Relaxed structures from a DFT study of an ordered monolayer of the sulfonic acid C18H38O3S (R-SO3H → RSO3* + H*, R = octadecyl, H* on a surface anion) on bare MgO(100)

They can include metastable forms, forms that only their symmetry keeps from distorting, and reference structures, such as a clean host or a free molecule. Many lattices were held, and may come from another functional. Learned potentials proposed many of the starting structures, and made any amorphous part.

A slab (36 C, 76 H, 15 Mg, 21 O and 2 S atoms), relaxed in rev-vdW-DF2 with the first 10 atoms held:
150
Lattice="-5.9328 2.9664 0 -2.9664 -5.9328 0 0 0 48" pbc="T T F"
O -4.468 -4.457 1
Mg -5.951 -2.973 1.04
Mg -2.985 -2.973 1.04
O -7.435 -1.491 1
O -4.468 -1.491 1
O -1.502 -1.491 1
Mg -5.951 -0.007 1.04
Mg -2.985 -0.007 1.04
Mg -0.018 -0.007 1.04
O -4.468 1.476 1
Mg -4.469 -4.451 3.111
Mg -7.425 -1.481 3.143
Mg -4.475 -1.481 3.095
O -5.938 -0.032 3.138
O -0.032 0.011 3.123
O -5.915 -2.98 3.182
O -3.019 -2.953 3.18
Mg -1.494 -1.493 3.158
O -2.988 -0.012 3.182
Mg -4.477 1.449 3.157
O -7.454 -1.518 5.163
O -1.489 -1.43 5.209
O -4.483 1.438 5.201
Mg -5.898 2.898 5.226
O -4.388 -4.464 5.345
Mg -6.11 -2.955 5.326
Mg -2.822 -2.969 5.341
Mg -2.983 -0.01 5.4
O -4.478 -1.519 5.51
Mg -6.016 0.058 5.5
H -4.508 -4.254 6.313
H -4.472 -1.598 6.5
O -5.706 -3.272 7.299
O -2.849 -2.947 7.378
O -6.357 -0.331 7.493
O -2.991 0.247 7.454
S -3.314 1.548 8.13
S -1.687 -3.255 8.277
O -4.705 1.733 8.443
H -1.151 -1.037 8.796
O -7.866 -1.467 9.086
H -4.286 -4.693 9.312
C -1.54 -1.871 9.395
C -5.3 -4.384 9.617
H -4.865 -2.273 9.646
H -2.572 -1.639 9.707
H -5.62 0.347 10.209
H -2.774 0.757 10.247
C -5.261 -3.039 10.337
H -6.279 -2.714 10.607
C -6.562 0.78 10.583
H -5.821 2.8 10.69
H -7.04 0.02 11.226
H -3.382 -3.554 11.274
C -6.258 2.053 11.376
C -4.368 -3.155 11.577
H -3.762 -1.076 11.644
H -1.273 -0.481 11.755
H -4.35 1.427 12.183
H -4.798 -3.908 12.267
C -4.175 -1.841 12.332
H -7.583 -2.044 12.632
C -5.308 1.842 12.554
H -5.156 -1.449 12.661
H -2.274 -2.402 13.197
H -5.721 1.078 13.243
C -8.007 -2.797 13.326
C -3.246 -1.996 13.538
H -2.591 0.066 13.63
H -3.039 -5.342 13.672
H -6.104 -3.374 14.185
H -3.665 -2.76 14.222
C -3.006 -0.702 14.314
C -7.074 -2.966 14.525
H -6.417 -0.905 14.607
H -3.973 -0.297 14.667
H -1.097 -1.29 15.148
H -4.529 2.205 15.212
C -6.836 -1.666 15.295
C -2.062 -0.879 15.504
H -4.35 -4.76 15.598
H -7.808 -1.259 15.635
H -4.936 -2.242 16.159
H -2.478 -1.645 16.189
C -1.808 0.412 16.282
C -5.905 -1.828 16.497
H -5.236 0.23 16.57
H -2.773 0.827 16.629
H -5.84 2.782 17.133
H -6.329 -2.583 17.189
C -5.662 -0.526 17.26
C -0.873 0.233 17.479
H -3.152 -3.65 17.564
H -6.632 -0.111 17.597
H -3.769 -1.116 18.127
H -1.299 -0.526 18.165
C -3.586 -4.404 18.25
C -4.734 -0.691 18.463
H -4.041 1.359 18.534
H -4.553 -3.982 18.586
H -7.629 -2.037 19.123
H -5.166 -1.44 19.157
C -4.477 0.61 19.224
C -2.662 -4.578 19.456
H -1.968 -2.529 19.525
H -5.442 1.038 19.558
H -3.099 -5.326 20.147
H -2.591 0.005 20.096
C -2.407 -3.276 20.217
C -3.554 0.435 20.429
H -5.816 -3.452 20.503
H -3.373 -2.848 20.546
H -6.457 -0.913 21.099
H -3.994 -0.312 21.12
C -6.259 -4.199 21.192
C -7.421 -0.477 21.426
H -7.223 -3.766 21.521
H -0.772 -1.4 21.49
H -4.378 -4.806 22.079
H -7.864 -1.218 22.122
C -1.223 -2.14 22.181
C -5.343 -4.373 22.404
H -4.619 -2.337 22.471
H -2.186 -1.7 22.504
H -5.282 0.209 23.065
H -2.823 0.817 23.095
C -5.087 -3.069 23.16
C -6.244 0.645 23.394
H -6.055 -2.622 23.456
H -5.53 2.688 23.49
H -3.242 -3.698 24.106
H -6.694 -0.103 24.076
C -5.975 1.935 24.171
C -4.203 -3.231 24.397
H -3.451 -1.207 24.406
H -1.001 -0.598 24.514
H -4.091 1.307 25.026
H -4.681 -3.939 25.102
C -3.93 -1.909 25.115
H -4.892 -1.444 25.395
C -5.049 1.736 25.373
H -7.298 -2.14 25.496
C -7.753 -2.906 26.147
H -2.08 -2.51 26.109
H -5.491 0.981 26.05
C -3.054 -2.058 26.358
H -2.758 -5.451 26.544
H -2.861 -1.083 26.835
H -7.07 -3.071 26.995
H -3.538 -2.707 27.106

A slab (36 C, 76 H, 15 Mg, 21 O and 2 S atoms), relaxed in rev-vdW-DF2 with the first 10 atoms held:
150
Lattice="-5.9328 2.9664 0 -2.9664 -5.9328 0 0 0 48" pbc="T T F"
O -4.468 -4.457 1
Mg -5.951 -2.973 1.04
Mg -2.985 -2.973 1.04
O -7.435 -1.491 1
O -4.468 -1.491 1
O -1.502 -1.491 1
Mg -5.951 -0.007 1.04
Mg -2.985 -0.007 1.04
Mg -0.018 -0.007 1.04
O -4.468 1.476 1
Mg -4.46 -4.454 3.125
O -5.931 -2.953 3.14
Mg -4.467 -1.504 3.087
Mg -1.501 -1.485 3.114
O -0.036 -0.025 3.129
O -2.968 -2.935 3.18
Mg -7.432 -1.502 3.167
O -5.944 -0.013 3.188
O -3.01 -0.044 3.173
Mg -4.478 1.496 3.162
O -4.468 -4.459 5.094
O -7.382 -1.505 5.217
O -4.518 1.489 5.222
Mg -5.936 -0.003 5.336
Mg -2.995 0.132 5.306
Mg -2.94 -5.868 5.398
Mg -2.981 -3.143 5.407
Mg -5.995 -3.044 5.383
O -1.489 -1.434 5.386
O -4.37 -1.511 5.484
H -1.675 -1.569 6.362
H -4.489 -1.465 6.469
O -5.271 -3.374 7.39
O -5.878 -0.301 7.387
O -2.962 0.2 7.449
O -3.562 -5.232 7.476
O -2.315 -2.731 7.489
S -4.906 -4.734 7.858
S -7.073 -0.277 8.276
H -6.352 1.861 8.849
O -7.304 -1.497 9.019
C -6.738 1.018 9.446
H -3.838 -2.719 9.459
C -4.919 -4.598 9.65
H -1.786 -1.671 9.865
H -2.984 1.088 9.943
H -1.283 0.539 10
H -4.849 0.182 10.079
C -4.48 -3.228 10.195
H -5.371 -2.588 10.312
C -5.756 0.617 10.539
H -7.914 -3.32 10.71
H -6.2 -0.173 11.172
H -2.766 -3.907 11.31
C -5.411 1.853 11.37
C -3.723 -3.394 11.521
H -2.998 -1.345 11.569
H -0.421 -0.661 11.738
H -4.288 -4.067 12.195
H -3.552 1.152 12.244
C -3.451 -2.082 12.262
H -6.744 -2.301 12.648
H -4.41 -1.634 12.585
C -4.508 1.602 12.572
H -1.566 -2.689 13.138
H -4.977 0.859 13.247
C -7.201 -3.038 13.338
C -2.532 -2.264 13.475
H -1.845 -0.213 13.58
H -8.166 -2.594 13.654
H -5.327 -3.629 14.246
H -2.97 -3.023 14.154
C -2.274 -0.976 14.26
C -6.303 -3.21 14.559
H -5.654 -1.148 14.629
H -3.239 -0.559 14.607
H -6.305 1.398 15.115
H -6.748 -3.962 15.242
C -6.076 -1.906 15.319
C -1.341 -1.158 15.46
H -3.64 -5.035 15.559
H -7.051 -1.5 15.65
H -1.765 -1.924 16.141
H -4.176 -2.462 16.19
C -1.097 0.134 16.242
C -5.152 -2.061 16.524
H -4.518 0.005 16.605
H -2.067 0.544 16.584
H -5.125 2.531 17.104
H -5.57 -2.825 17.21
C -4.93 -0.76 17.292
C -0.166 -0.034 17.445
H -2.488 -3.902 17.541
H -5.906 -0.362 17.633
H -3.022 -1.317 18.144
H -0.584 -0.801 18.127
C -2.902 -4.67 18.223
C -3.997 -0.921 18.489
H -3.876 -4.271 18.567
H -3.366 1.146 18.582
H -6.925 -2.258 19.081
H -4.408 -1.692 19.172
C -3.773 0.374 19.266
C -7.902 -1.866 19.424
H -7.272 0.203 19.529
H -4.747 0.768 19.615
H -8.312 -2.639 20.105
H -1.857 -0.178 20.108
C -7.682 -0.571 20.208
C -2.832 0.211 20.459
H -5.179 -3.652 20.562
H -2.726 -3.146 20.553
H -5.771 -1.125 21.063
H -3.237 -0.566 21.138
C -5.58 -4.43 21.242
C -6.748 -0.735 21.408
H -6.119 1.336 21.521
H -6.557 -4.044 21.594
H -3.661 -4.975 22.085
H -7.157 -1.511 22.086
C -6.527 0.558 22.197
C -4.639 -4.592 22.435
H -4.012 -2.525 22.538
H -1.571 -2.02 22.546
H -4.614 -0.001 23.042
H -2.074 0.563 23.115
C -4.428 -3.296 23.217
C -5.59 0.385 23.393
H -5.409 -2.905 23.547
H -4.961 2.453 23.528
H -2.531 -3.849 24.103
H -5.997 -0.398 24.063
C -5.368 1.668 24.196
C -3.509 -3.447 24.429
H -2.862 -1.388 24.491
H -6.342 2.053 24.554
H -3.451 1.11 25.028
H -3.931 -4.204 25.12
C -3.295 -2.135 25.184
C -4.427 1.485 25.389
H -4.277 -1.728 25.486
H -6.78 -2.359 25.554
H -1.406 -2.668 26.14
H -4.829 0.696 26.052
C -7.188 -3.163 26.19
C -2.399 -2.275 26.413
H -8.142 -2.798 26.606
H -2.251 -1.307 26.918
H -6.49 -3.312 27.029
H -2.839 -2.972 27.146

A slab (36 C, 76 H, 15 Mg, 21 O and 2 S atoms), relaxed in rev-vdW-DF2 with the first 10 atoms held:
150
Lattice="-8.8991 5.9328 0 -2.9664 -2.9664 0 0 0 48" pbc="T T F"
O -4.468 -1.491 1
O -1.502 -1.491 1
Mg -5.951 -0.007 1.04
Mg -2.985 -0.007 1.04
Mg -0.018 -0.007 1.04
O -7.435 1.476 1
O -4.468 1.476 1
Mg -8.917 2.96 1.04
Mg -5.951 2.96 1.04
O -7.435 4.442 1
Mg -4.466 -1.498 3.127
O -5.984 0.019 3.139
O -2.988 -0.009 3.092
Mg -7.423 1.475 3.129
Mg -4.462 1.465 3.145
Mg -7.438 4.455 3.113
O -8.891 5.887 3.139
Mg -1.517 -1.485 3.151
O -8.89 2.94 3.228
O -5.975 2.994 3.222
O -4.472 -1.499 5.186
O -1.562 -1.476 5.174
Mg -2.991 -0.011 5.213
O -4.453 1.434 5.172
Mg -5.844 -0.123 5.364
Mg -0.134 0.082 5.411
O -7.476 1.571 5.392
Mg -5.827 2.866 5.38
Mg -9.024 3.089 5.381
O -7.382 4.429 5.454
H -7.314 1.418 6.364
H -7.364 4.468 6.444
O -6.278 0.102 7.315
O -9.117 3.204 7.433
O -9.117 5.644 7.413
O -5.721 2.931 7.458
S -4.437 2.695 8.223
S -9.132 4.437 8.29
H -2.574 -1.317 8.53
O -4.283 1.378 8.8
H -7.536 1.907 9.038
C -1.737 -1.399 9.238
O -8.04 4.417 9.245
C -7.357 0.938 9.531
H -1.727 0.718 9.679
H -10.701 3.557 9.742
H -6.308 0.91 9.868
C -1.703 -0.238 10.228
H -6.389 3.529 10.227
H -3.829 -0.313 10.601
C -8.355 0.691 10.658
H -0.765 -0.274 10.808
H -8.416 2.818 11.017
C -2.894 -0.304 11.186
H -5.131 2.73 11.198
H -2.94 1.813 11.583
C -8.384 1.891 11.615
H -2.857 -1.255 11.752
H -7.54 4.819 11.969
C -2.927 0.869 12.161
H -7.44 1.934 12.192
H -5.058 0.82 12.515
C -9.579 1.893 12.569
H -1.99 0.886 12.753
H -9.589 4.037 12.849
C -4.124 0.841 13.11
H -6.61 3.943 13.19
H -7.125 0.001 13.49
C -9.617 3.125 13.476
H -4.115 -0.102 13.688
H -2.859 -2.757 13.774
C -4.166 2.027 14.071
H -8.697 3.157 14.091
H -6.302 1.997 14.4
C -10.839 3.181 14.392
H -1.929 -0.611 14.713
H -3.237 2.041 14.674
C -5.375 2.023 15.005
H -7.916 5.224 15.001
C -1.962 -1.536 15.32
H -8.369 1.191 15.344
H -4.101 -1.494 15.639
H -5.379 1.091 15.601
C -5.421 3.227 15.944
H -9.937 4.406 15.93
C -3.176 -1.493 16.248
H -7.561 3.226 16.25
H -7.465 0.282 16.556
H -3.168 0.644 16.59
H -3.211 -2.423 16.846
C -6.64 3.247 16.864
C -3.196 -0.287 17.187
H -9.63 2.418 17.192
H -5.334 -0.263 17.513
H -6.66 2.319 17.467
H -2.27 -0.281 17.794
C -9.649 1.49 17.795
C -4.408 -0.254 18.119
H -8.823 4.461 18.104
H -8.727 1.512 18.408
H -4.41 1.883 18.456
H -4.433 -1.184 18.718
C -7.901 4.479 18.717
H -10.888 3.65 19.048
C -4.434 0.954 19.056
H -7.923 3.551 19.319
H -6.572 0.97 19.38
H -3.508 0.965 19.663
C -10.907 2.722 19.651
H -1.18 -0.242 19.966
C -5.647 0.984 19.987
H -9.983 2.741 20.26
H -5.652 3.121 20.319
C -0.257 -0.222 20.576
H -5.67 0.055 20.589
H -3.245 -1.051 20.913
C -5.677 2.193 20.921
H -7.815 2.221 21.242
H -9.175 4.782 21.177
C -3.263 -1.981 21.512
H -4.751 2.206 21.529
H -2.436 1 21.825
C -6.89 2.225 21.851
H -2.339 -1.963 22.122
H -6.881 4.359 22.191
C -1.513 1.001 22.437
H -6.919 1.293 22.446
H -4.477 0.163 22.817
C -6.911 3.43 22.791
H -1.54 0.06 23.018
H -9.049 3.466 23.118
C -4.513 -0.777 23.397
H -5.985 3.435 23.398
H -3.685 2.19 23.686
C -8.122 3.471 23.723
H -3.596 -0.785 24.018
H -11.064 2.639 24.038
C -5.738 -0.764 24.31
H -8.151 2.546 24.328
H -5.803 1.384 24.712
C -8.132 4.686 24.65
H -2.796 1.265 24.895
H -1.385 -1.166 25.025
H -7.203 4.688 25.249
C -5.795 0.429 25.264
C -9.336 4.75 25.589
H -6.703 0.395 25.889
H -4.923 0.444 25.938
H -0.406 -0.276 26.216
H -9.369 3.877 26.261

A slab (18 C, 38 H, 9 Mg, 12 O and 1 S atoms), relaxed in rev-vdW-DF2 with the first 6 atoms held:
78
Lattice="-5.9328 2.9664 0 -2.9664 -2.9664 0 0 0 48" pbc="T T F"
O -4.468 -1.491 1
O -1.502 -1.491 1
Mg -5.951 -0.007 1.04
Mg -2.985 -0.007 1.04
Mg -0.018 -0.007 1.04
O -4.468 1.476 1
Mg -4.458 -1.494 3.098
O -0.033 0.005 3.15
Mg -1.511 -1.482 3.151
O -5.93 -0.026 3.15
O -2.986 0.001 3.171
Mg -4.465 1.475 3.153
O -1.526 -1.484 5.186
O -4.447 1.46 5.241
Mg -6.022 0.066 5.266
Mg -5.865 2.873 5.338
O -4.523 -1.403 5.383
Mg -2.984 0.011 5.363
H -4.287 -1.612 6.336
O -0.435 0.194 7.296
O -2.82 -0.077 7.472
S -1.515 -0.399 8.135
O -7.182 1.185 8.472
H -4.536 -0.402 9.056
H -6.128 -1.101 9.371
C -5.085 -1.081 9.728
C -1.515 0.487 9.69
H -3.418 -2.481 9.983
H -2.054 -0.191 10.374
H -5.042 1.553 10.733
H -6.636 0.86 11.022
C -5.026 -0.567 11.173
C -5.589 0.837 11.376
H -3.976 -0.59 11.529
H -5.573 -1.273 11.83
H -2.572 -2.516 12.456
H -1.205 -0.251 12.732
C -5.519 1.286 12.836
C -6.087 2.682 13.08
H -4.466 1.254 13.183
H -6.064 0.557 13.468
H -3.096 -0.682 14.163
H -4.693 -1.395 14.413
C -3.065 -2.812 14.542
C -3.647 -1.42 14.779
H -7.948 0.129 14.897
H -0.644 -0.582 15.165
H -3.655 1.144 15.863
H -5.249 0.423 16.108
C -3.614 -0.986 16.243
C -4.204 0.403 16.477
H -2.569 -1.007 16.611
H -4.163 -1.726 16.857
H -7.195 0.002 17.575
H -5.819 2.236 17.811
C -4.175 0.835 17.942
C -4.775 2.219 18.182
H -3.13 0.82 18.31
H -4.72 0.09 18.554
H -1.849 -1.155 19.305
H -3.436 -1.899 19.527
C -7.718 -0.325 19.65
C -2.394 -1.913 19.902
H -6.673 -0.338 20.019
H -5.292 1.887 20.255
H -2.462 0.63 21.055
H -4.042 -0.127 21.275
C -2.378 -1.509 21.376
C -2.997 -0.139 21.645
H -7.267 1.45 21.746
H -2.913 -2.275 21.97
H -6.053 -0.556 22.825
C -2.978 0.251 23.123
H -4.665 1.633 23.068
C -3.609 1.618 23.386
H -1.932 0.245 23.485
H -3.506 -0.523 23.71
H -6.543 -1.08 24.454

A slab (18 C, 38 H, 9 Mg, 12 O and 1 S atoms), relaxed in rev-vdW-DF2 with the first 6 atoms held:
78
Lattice="-5.9328 2.9664 0 -2.9664 -2.9664 0 0 0 48" pbc="T T F"
O -4.468 -1.491 1
O -1.502 -1.491 1
Mg -5.951 -0.007 1.04
Mg -2.985 -0.007 1.04
Mg -0.018 -0.007 1.04
O -4.468 1.476 1
Mg -4.457 1.467 3.054
Mg -4.463 -1.491 3.193
Mg -1.518 -1.474 3.17
O -5.948 -0.009 3.175
O -3.007 0.02 3.151
O -5.925 2.93 3.163
O -7.388 1.414 5.193
Mg -3.06 -2.889 5.324
O -4.494 -1.446 5.255
Mg -5.938 -0.016 5.262
Mg -2.884 -0.101 5.599
O -4.418 1.435 5.635
H -4.662 1.665 6.574
O -6 2.83 7.322
O -2.483 -0.242 7.632
S -1.159 -0.603 8.221
O -6.89 0.968 8.58
H -4.235 -0.597 9.125
H -5.75 -1.392 9.57
C -4.686 -1.3 9.842
C -1.038 0.307 9.761
H -2.918 -2.6 9.943
H -1.47 -0.388 10.5
H -4.669 1.348 10.838
H -6.225 0.595 11.178
C -4.555 -0.769 11.275
C -5.166 0.611 11.498
H -3.485 -0.742 11.564
H -5.029 -1.49 11.971
H -8.092 0.228 12.585
H -0.775 -0.499 12.884
C -5.065 1.063 12.955
C -5.651 2.449 13.214
H -4.004 1.05 13.274
H -5.58 0.325 13.602
H -2.663 -0.92 14.319
H -4.251 -1.648 14.578
C -8.544 -0.088 14.679
C -3.202 -1.669 14.933
H -7.489 -0.107 15.018
H -6.108 2.134 15.305
H -3.211 0.887 16.045
H -4.8 0.156 16.294
C -3.156 -1.247 16.401
C -3.752 0.136 16.654
H -2.107 -1.266 16.757
H -3.695 -1.997 17.014
H -6.74 -0.278 17.778
H -5.361 1.953 18.021
C -3.714 0.553 18.124
C -4.314 1.934 18.382
H -2.666 0.535 18.484
H -4.254 -0.2 18.732
H -7.313 1.513 19.524
H -2.964 -2.196 19.767
C -7.245 -0.625 19.855
C -7.849 0.752 20.125
H -6.196 -0.642 20.214
H -4.814 1.582 20.457
H -1.956 0.321 21.285
H -3.534 -0.429 21.546
C -1.875 -1.819 21.601
C -2.48 -0.447 21.888
H -6.758 1.13 21.954
H -8.339 0.381 22.199
H -5.484 -0.865 23.066
C -2.418 -0.058 23.366
H -4.094 1.341 23.366
C -3.027 1.315 23.647
H -1.364 -0.074 23.7
H -2.939 -0.827 23.966
H -5.921 -1.381 24.713

A slab (18 C, 38 H, 9 Mg, 12 O and 1 S atoms), relaxed in rev-vdW-DF2 with the first 6 atoms held:
78
Lattice="-5.9328 2.9664 0 -2.9664 -2.9664 0 0 0 48" pbc="T T F"
O -4.468 -1.491 1
O -1.502 -1.491 1
Mg -5.951 -0.007 1.04
Mg -2.985 -0.007 1.04
Mg -0.018 -0.007 1.04
O -4.468 1.476 1
Mg -4.47 -1.481 3.099
O -5.94 -0.022 3.147
O -0.038 0.014 3.149
Mg -4.459 1.468 3.146
Mg -1.504 -1.484 3.151
O -2.978 -0.008 3.167
O -1.52 -1.469 5.238
O -4.462 1.451 5.176
Mg -6.037 0.082 5.322
Mg -5.877 2.886 5.267
O -4.383 -1.547 5.385
Mg -2.97 -0.007 5.366
H -4.595 -1.304 6.337
O -5.752 -0.407 7.281
O -3.091 0.183 7.484
S -3.415 1.501 8.12
O -4.802 1.795 8.418
H -3.453 -1.529 9.076
H -1.199 -0.143 9.418
C -5.534 -1.454 9.695
C -4.138 -2.06 9.757
H -5.544 -0.39 9.985
H -3.258 0.974 10.368
H -7.434 0.952 10.792
H -5.18 2.327 11.049
C -3.628 -1.983 11.201
C -8.166 0.403 11.416
H -3.64 -0.928 11.543
H -1.374 0.452 11.864
H -5.597 0.426 12.579
H -6.323 -1.178 12.755
C -7.742 0.448 12.885
C -6.359 -0.143 13.149
H -1.837 -1.472 13.25
H -8.489 -0.1 13.493
H -4.582 -1.798 14.441
H -3.828 -0.2 14.382
C -5.981 -0.163 14.629
C -4.614 -0.788 14.897
H -6.006 0.868 15.035
H -6.753 -0.726 15.19
H -2.906 -2.552 16.111
H -2.117 -0.974 16.206
C -4.277 -0.906 16.382
C -2.933 -1.581 16.646
H -5.077 -1.482 16.888
H -4.288 0.099 16.85
H -7.234 -0.509 17.802
H -6.426 1.05 18.005
C -2.655 -1.823 18.128
C -7.262 0.432 18.388
H -3.48 -2.425 18.557
H -2.673 -0.858 18.674
H -5.69 -1.55 19.508
H -4.869 -0.01 19.784
C -7.031 0.109 19.863
C -5.721 -0.631 20.126
H -7.876 -0.5 20.238
H -7.05 1.046 20.454
H -1.228 0.293 21.267
H -3.368 -1.137 21.541
C -5.529 -1.001 21.595
C -4.228 -1.749 21.878
H -3.418 1.348 21.93
H -5.562 -0.083 22.213
H -5.676 2.127 23.05
H -7.804 0.697 23.346
C -4.048 -2.111 23.352
C -8.684 0.098 23.631
H -1.947 0.252 23.684
H -4.077 -1.184 23.957
H -5.615 2.802 24.696

A slab (36 C, 76 H, 21 Mg, 27 O and 2 S atoms), relaxed in rev-vdW-DF2 with the first 14 atoms held:
162
Lattice="-8.8991 2.9664 0 -2.9664 -5.9328 0 0 0 48" pbc="T T F"
O -4.468 -4.457 1
Mg -8.917 -2.973 1.04
Mg -5.951 -2.973 1.04
Mg -2.985 -2.973 1.04
O -10.401 -1.491 1
O -7.435 -1.491 1
O -4.468 -1.491 1
O -1.502 -1.491 1
Mg -8.917 -0.007 1.04
Mg -5.951 -0.007 1.04
Mg -2.985 -0.007 1.04
Mg -0.018 -0.007 1.04
O -7.435 1.476 1
O -4.468 1.476 1
O -8.923 -2.969 3.119
Mg -10.374 -1.482 3.14
Mg -4.491 -1.491 3.095
Mg -1.495 -1.506 3.09
O -0.042 -0.019 3.141
Mg -4.48 1.484 3.126
Mg -4.479 -4.436 3.153
O -5.926 -2.959 3.152
O -2.985 -2.938 3.197
Mg -7.415 -1.484 3.188
O -2.985 -0.053 3.174
O -8.931 0.01 3.165
O -5.939 -0.027 3.158
Mg -7.432 1.449 3.163
O -4.5 1.474 5.128
O -4.456 -4.467 5.22
Mg -8.907 -2.98 5.221
Mg -11.818 -2.94 5.203
O -10.372 -1.518 5.208
Mg -2.987 -3.131 5.337
O -7.4 -1.496 5.29
Mg -2.983 0.136 5.251
O -7.475 1.5 5.277
O -1.505 -1.439 5.401
Mg -6.056 -3.029 5.478
O -4.489 -1.529 5.527
Mg -8.85 -0.098 5.47
Mg -6.009 0.097 5.462
H -1.639 -1.504 6.378
H -4.265 -1.435 6.487
O -3.103 0.055 7.309
O -2.789 -2.884 7.374
O -6.619 -3.508 7.643
O -9.262 -0.106 7.551
O -5.456 0.691 7.573
H -10.468 -2.589 7.692
S -4.054 1.03 7.931
S -1.65 -3.263 8.278
C -10.81 -2.049 8.591
H -3.011 -5.107 8.654
H -4.035 -1.373 9.229
H -7.393 1.257 9.309
O -1.706 -2.573 9.548
C -3.888 0.729 9.682
H -9.057 -2.569 9.757
C -10.158 -2.586 9.861
H -2.811 0.854 9.889
H -5.486 -0.695 9.989
C -4.384 -0.681 10.014
H -8.811 1.938 10.097
C -7.706 1.929 10.13
H -7.408 -4.404 10.199
H -4.062 -3.237 10.667
H -10.411 -1.92 10.705
H -7.593 -0.701 10.841
H -2.76 -1.176 11.347
C -3.864 -1.211 11.351
C -7.269 1.342 11.471
H -6.165 1.291 11.531
C -4.317 -2.655 11.573
H -5.42 -2.688 11.665
C -7.853 -0.053 11.702
H -8.958 0.009 11.695
H -3.889 -5.364 12.077
H -4.204 -0.57 12.188
H -7.673 -2.733 12.293
H -7.581 2.014 12.294
H -2.579 -3.307 12.68
C -3.681 -3.329 12.787
H -5.257 -4.79 13.04
C -4.151 -4.771 12.977
C -7.371 -0.71 12.992
H -6.265 -0.745 12.997
H -9.019 -2.096 13.24
C -7.913 -2.124 13.188
H -0.869 -1.556 13.537
H -3.909 -2.746 13.702
H -4.684 1.096 13.724
H -7.654 -0.083 13.86
H -11.361 -2.496 14.148
C -3.568 -5.45 14.216
C -7.355 -2.815 14.43
H -6.25 -2.839 14.368
C -1.116 -0.941 14.425
H -2.223 -0.924 14.479
C -7.878 -4.235 14.626
H -6.017 1.715 14.701
H -9.749 -0.679 15.002
H -3.805 -4.841 15.112
H -4.62 -1.021 15.156
H -7.591 -2.209 15.327
H -8.351 1.334 15.628
C -9.458 1.355 15.68
H -3.223 0.984 15.774
C -9.984 -0.064 15.893
C -4.328 1.005 15.856
H -2.19 -3.007 15.957
H -5.952 -0.399 16.133
C -4.846 -0.417 16.056
H -9.688 -2.776 16.459
H -4.558 -3.133 16.6
H -0.803 -0.993 16.566
H -7.516 -4.325 16.758
H -8.31 -0.756 17.08
C -9.417 -0.74 17.14
H -3.157 -1.124 17.208
C -9.933 -2.163 17.348
C -4.261 -1.103 17.289
H -11.038 -2.149 17.407
C -4.781 -2.523 17.498
H -5.887 -2.502 17.574
H -6.647 1.059 17.92
H -4.505 -5.237 18.046
H -9.657 -0.129 18.032
H -4.484 -0.495 18.187
H -8.258 -2.836 18.542
C -9.365 -2.833 18.598
C -4.202 -3.21 18.734
H -3.098 -3.241 18.656
C -6.898 1.671 18.808
C -4.737 -4.624 18.939
H -8.003 1.672 18.868
H -5.844 -4.592 18.996
H -6.569 -1.037 19.398
H -9.616 -2.222 19.488
H -1.513 -1.4 19.46
H -4.423 -2.599 19.63
H -5.215 1.009 19.998
H -3.084 -5.352 20.134
C -6.322 1.009 20.06
C -4.19 -5.32 20.185
C -6.815 -0.419 20.284
H -2.875 -0.762 20.38
C -1.77 -0.804 20.357
H -7.92 -0.421 20.353
H -6.526 -3.138 20.902
H -6.57 1.626 20.946
H -4.437 -4.718 21.081
C -6.229 -1.072 21.536
H -5.125 -1.085 21.456
C -1.258 -1.512 21.609
H -9.057 1.388 21.607
H -1.657 -2.537 21.685
C -6.749 -2.491 21.766
H -7.843 -2.493 21.902
H -6.461 -0.443 22.416
H -1.556 -0.967 22.52
H -6.297 -2.953 22.658
